Computed values

[r2SCAN meta-GGA] Ba1 In4 Ni1 (Pmma, #51): Ba-5d N(EF) per eV per Ba atom = 0.30, Ni-3d N(EF) per eV per Ni atom = 0.42, In-5s N(EF) per eV per In atom = 0.085, In-5p N(EF) per eV per In atom = 0.23
[r2SCAN meta-GGA] Co1 Cr1 Ir6 (P-6m2, #187): Cr-3d N(EF) per eV per Cr atom = 0.81, Co-3d N(EF) per eV per Co atom = 1.09, Ir-5d N(EF) per eV per Ir atom = 0.61
[r2SCAN meta-GGA] Mg3Pt2Ga (Ibam): Pt-5d N(EF) per eV per Pt atom = 0.22, Ga-4s N(EF) per eV per Ga atom = 0.098, Ga-4p N(EF) per eV per Ga atom = 0.59
[r2SCAN meta-GGA] Au4 Mg2 Sr3 (C2/m, #12): Sr-4d N(EF) per eV per Sr atom = 0.60, Au-5d N(EF) per eV per Au atom = 0.044